Calculations on a Ga atom (bonded to 5 O; to 4 O without the defect; 2.32 Å from the defect) at interstitial H (charge -1; as a hydroxyl; nearest metals Ga at 2.3 Å, Ga at 2.5 Å, Ga at 2.6 Å, Ga at 2.7 Å and Ga at 2.9 Å) in amorphous indium gallium oxide with an atomic In:Ga ratio of 1:5 with r2SCAN (remark: not checked against measurements; a learned potential made the glass; metals trap two of the electrons, and in HSE06 such forms are almost never as stable as charge +1; includes a lasting rearrangement of the glass; without the cell's charged background, about 0.2 eV higher per unit of positive charge; with the core hole its sign may differ) yield an initial-state Ga 1s binding-energy shift (relative to its element's mean in the defect-free film) of -0.23 eV and an initial-state Ga 1s binding-energy shift (relative to the same atom without the defect) of -0.39 eV.
With r2SCAN, we obtain for a Ga atom (neighbours O at 1.81, 1.82 and 1.93 Å; H at 1.60 Å; nearest metal Ga at 3.05 Å; 1.6 Å from the defect) at an O vacancy holding one H (charge +1; as H on metal; the missing O was bonded to 1 In, 1 Ga and 1 Zn; nearest metals Ga at 1.7 Å, In at 2.3 Å, Zn at 2.4 Å, In at 3.3 Å and Zn at 3.3 Å) in non-crystalline In–Ga–Zn oxide with [In]:[Ga]:[Zn] = 2:1:2 (remark: not checked against measurements; a learned potential made the glass; without the cell's charged background, about 0.2 eV higher per unit of positive charge; with the core hole its sign may differ) an initial-state Ga 1s binding-energy shift (relative to its element's mean in the defect-free film) of 0.50 eV and an initial-state Ga 1s binding-energy shift (relative to the same atom without the defect) of 0.45 eV.
Calculations on a Ga atom (bonded to 5 O; 2.27 Å from the defect) at interstitial H (charge +1; as a hydroxyl; nearest metals Ga at 2.3 Å, Zn at 2.6 Å, Zn at 2.6 Å, Ga at 3.0 Å and Zn at 3.3 Å) in amorphous gallium zinc oxide with an atomic Ga:Zn ratio of 2:1 with r2SCAN (remark: not checked against measurements; a learned potential made the glass; without the cell's charged background, about 0.2 eV higher per unit of positive charge; with the core hole its sign may differ) yield an initial-state Ga 1s binding-energy shift (relative to its element's mean in the defect-free film) of 0.11 eV and an initial-state Ga 1s binding-energy shift (relative to the same atom without the defect) of 0.18 eV.
Calculations on a Ga atom (bonded to 4 O; 3.28 Å from the defect) at an O vacancy holding one H (charge -1; as H on metal; the missing O was bonded to 1 In, 1 Ga and 1 Zn; nearest metals Zn at 1.7 Å, In at 2.0 Å, Ga at 2.6 Å, Ga at 3.4 Å and Ga at 3.6 Å) in non-crystalline InGaZnO4 formed by cooling at 3 kelvin per picosecond with r2SCAN (remark: not checked against measurements; a learned potential made the glass; metals trap two of the electrons, and in HSE06 such forms are almost never as stable as charge +1; without the cell's charged background, about 0.2 eV higher per unit of positive charge; with the core hole its sign may differ) yield an initial-state Ga 1s binding-energy shift (relative to its element's mean in the defect-free film) of -0.12 eV and an initial-state Ga 1s binding-energy shift (relative to the same atom without the defect) of -0.02 eV.
With r2SCAN, we obtain for a Ga atom (bonded to 4 O; 2.93 Å from the defect) at an O vacancy holding two H (charge +2; as one H on metal and a hydroxyl; the missing O was bonded to 2 Ga and 1 Zn; nearest metals Ga at 1.7 Å, Ga at 1.9 Å, Zn at 2.3 Å, Zn at 2.7 Å and Ga at 3.4 Å) in amorphous gallium zinc oxide with an atomic Ga:Zn ratio of 1:1 (remark: not checked against measurements; a learned potential made the glass; without the cell's charged background, about 0.2 eV higher per unit of positive charge; with the core hole its sign may differ) an initial-state Ga 1s binding-energy shift (relative to its element's mean in the defect-free film) of -0.06 eV and an initial-state Ga 1s binding-energy shift (relative to the same atom without the defect) of 0.04 eV.
With r2SCAN, we obtain for a Ga atom (bonded to 5 O; 2.42 Å from the defect) at an O vacancy (charge +2; the missing O was bonded to 1 In and 2 Ga; nearest metals Ga at 2.1 Å, Ga at 2.4 Å, Ga at 2.8 Å, In at 3.2 Å and Ga at 3.4 Å) in amorphous indium gallium oxide with an atomic In:Ga ratio of 1:2 (remark: not checked against measurements; a learned potential made the glass; includes a lasting rearrangement of the glass; without the cell's charged background, about 0.2 eV higher per unit of positive charge; with the core hole its sign may differ) an initial-state Ga 1s binding-energy shift (relative to its element's mean in the defect-free film) of 0.24 eV and an initial-state Ga 1s binding-energy shift (relative to the same atom without the defect) of -0.08 eV.
Calculations on a Ga atom (bonded to 4 O; to 5 O without the defect; 2.29 Å from the defect) at an O vacancy (charge +2; the missing O was bonded to 3 Ga; nearest metals Ga at 2.3 Å, Ga at 2.3 Å, Ga at 2.5 Å, Ga at 3.1 Å and Ga at 3.1 Å) in Ga2O3 with an amorphous structure with r2SCAN (remark: not checked against measurements; a learned potential made the glass; without the cell's charged background, about 0.2 eV higher per unit of positive charge; with the core hole its sign may differ) yield an initial-state Ga 1s binding-energy shift (relative to its element's mean in the defect-free film) of 0.24 eV and an initial-state Ga 1s binding-energy shift (relative to the same atom without the defect) of 0.93 eV.
With r2SCAN, we obtain for a Ga atom (bonded to 4 O; 3.50 Å from the defect) at interstitial H (charge -1; as H on metal; nearest metals Ga at 1.6 Å, Ga at 2.7 Å, Zn at 2.7 Å, Zn at 3.0 Å and Zn at 3.3 Å) in non-crystalline In–Ga–Zn oxide with [In]:[Ga]:[Zn] = 1:2:1 (remark: not checked against measurements; a learned potential made the glass; usually not the lowest form at this charge; without the cell's charged background, about 0.2 eV higher per unit of positive charge; with the core hole its sign may differ) an initial-state Ga 1s binding-energy shift (relative to its element's mean in the defect-free film) of 0.22 eV and an initial-state Ga 1s binding-energy shift (relative to the same atom without the defect) of -0.34 eV.
With r2SCAN, we obtain for a Ga atom (bonded to 5 O; 2.56 Å from the defect) at interstitial H (charge +1; as a hydroxyl; nearest metals Ga at 2.4 Å, Zn at 2.5 Å, Zn at 2.5 Å, Ga at 2.6 Å and Ga at 2.8 Å) in amorphous Ga-Zn oxide (Ga:Zn = 5:1) (remark: not checked against measurements; a learned potential made the glass; without the cell's charged background, about 0.2 eV higher per unit of positive charge; with the core hole its sign may differ) an initial-state Ga 1s binding-energy shift (relative to its element's mean in the defect-free film) of 0.20 eV and an initial-state Ga 1s binding-energy shift (relative to the same atom without the defect) of 0.09 eV.
With r2SCAN, we obtain for a Ga atom (bonded to 4 O; 2.10 Å from the defect) at an O vacancy (charge +2; the missing O was bonded to 1 Ga and 3 Zn; nearest metals Ga at 2.1 Å, Zn at 2.3 Å, Zn at 2.4 Å, Zn at 2.5 Å and Zn at 3.2 Å) in amorphous gallium zinc oxide with an atomic Ga:Zn ratio of 1:2 (remark: not checked against measurements; a learned potential made the glass; without the cell's charged background, about 0.2 eV higher per unit of positive charge; with the core hole its sign may differ) an initial-state Ga 1s binding-energy shift (relative to its element's mean in the defect-free film) of 0.87 eV and an initial-state Ga 1s binding-energy shift (relative to the same atom without the defect) of 0.93 eV.
With r2SCAN, we obtain for a Ga atom (bonded to 4 O; 2.94 Å from the defect) at an O vacancy (charge +2; the missing O was bonded to 1 In and 2 Ga; nearest metals Ga at 1.7 Å, In at 2.4 Å, Ga at 2.9 Å, Ga at 3.0 Å and In at 3.4 Å) in non-crystalline In–Ga–Zn oxide with [In]:[Ga]:[Zn] = 3:2:1 (remark: not checked against measurements; a learned potential made the glass; includes a lasting rearrangement of the glass; without the cell's charged background, about 0.2 eV higher per unit of positive charge; with the core hole its sign may differ) an initial-state Ga 1s binding-energy shift (relative to its element's mean in the defect-free film) of -0.11 eV and an initial-state Ga 1s binding-energy shift (relative to the same atom without the defect) of -0.03 eV.
Calculations on a Ga atom (bonded to 4 O; 3.89 Å from the defect) at an O vacancy (charge 0; the missing O was bonded to 1 In and 2 Zn; nearest metals Zn at 1.6 Å, Zn at 1.6 Å, In at 2.1 Å, Zn at 2.8 Å and In at 3.0 Å) in amorphous In-Ga-Zn oxide (In:Ga:Zn = 1:1:2) with r2SCAN (remark: not checked against measurements; a learned potential made the glass; with the core hole its sign may differ) yield an initial-state Ga 1s binding-energy shift (relative to its element's mean in the defect-free film) of -0.34 eV and an initial-state Ga 1s binding-energy shift (relative to the same atom without the defect) of -0.01 eV.
With r2SCAN, we obtain for a Ga atom (neighbours O at 1.82, 1.85, 1.88 and 1.88 Å; nearest metal Zn at 2.81 Å) in non-crystalline In–Ga–Zn oxide with [In]:[Ga]:[Zn] = 1:4:1 (defect-free, quenched sample 6) (remark: not checked against measurements; a learned potential made the glass) an initial-state Ga 1s binding-energy shift (relative to its element's mean in the defect-free film) of -0.12 eV.
With r2SCAN, we obtain for a Ga atom (bonded to 5 O; 3.47 Å from the defect) at interstitial H (charge +1; as a hydroxyl; nearest metals Ga at 2.6 Å, Ga at 2.6 Å, In at 2.7 Å, Zn at 2.8 Å and Ga at 2.8 Å) in non-crystalline In–Ga–Zn oxide with [In]:[Ga]:[Zn] = 2:3:1 (remark: not checked against measurements; a learned potential made the glass; includes a lasting rearrangement of the glass; without the cell's charged background, about 0.2 eV higher per unit of positive charge; with the core hole its sign may differ) an initial-state Ga 1s binding-energy shift (relative to its element's mean in the defect-free film) of -0.23 eV and an initial-state Ga 1s binding-energy shift (relative to the same atom without the defect) of -0.08 eV.